Computed values

hybrid DFT (HSE06) gives a (11-20)-oriented Sc4RhAu2Ag surface (space group No. 166) (4.7 Å film) a density of electronic states g(E) within roughly 0.2 eV on either side of the Fermi level of 0.653 states/eV per atom.

DFT (r2SCAN) gives a (1 1 0)-oriented TaNbWMo surface (space group No. 216) (6.8 Å film) a density of electronic states g(E) within roughly 0.2 eV on either side of the Fermi level of 0.970 states/eV per atom.

DFT (r2SCAN) predicts that a (0001)-oriented Ta4Nb3 surface (space group No. 166) (13.2 Å film) has a density of electronic states g(E) within roughly 0.2 eV on either side of the Fermi level of 1.171 states/eV per atom.

DFT (r2SCAN) gives a (11-20)-oriented Sc4Au3In surface (space group No. 166) (4.8 Å film) a density of electronic states g(E) within roughly 0.2 eV on either side of the Fermi level of 0.991 states/eV per atom.